Computed values

activated complex for sulfur diffusion into the (110) face of tantalum, sulfur coverage 1.6 nm⁻², connecting the most favorable sites at most 2.15 Å and 2.15–4.3 Å beneath the surface by rev-vdW-DF2 (remark: the saddle leads to a state with a displaced host atom) → vibrational frequency of S in the fixed host (lower of two modes across the path) 372 cm⁻¹, vibrational frequency of S in the fixed host (higher of two modes across the path) 541 cm⁻¹
zircon-type ZrSiO4, V_O-H_i complex, charge -3, atom: Zr with 1 H at 1.89 Å, 6 O at 2.22 to 2.75 Å, 1 Si at 2.58 Å and 1 Zr at 3.07 Å, 1.5 Å from the defect by PBEsol ΔSCF on r2SCAN geometries (remark: such values missed their lab check, which had only other elements) → core-level Zr 3d binding-energy shift (relative to the perfect crystal) -4.06 eV